Q: What does r2SCAN+U+rVV10 give for the (0001) facet of TlNi2GeO3(AsO4) (#159)?
A: The specific surface energy is 0.78 J m⁻².